r²SCAN + SOC gives K(H2S)(SH) in Cmc21 a r2SCAN+SOC band gap of 4.17 eV.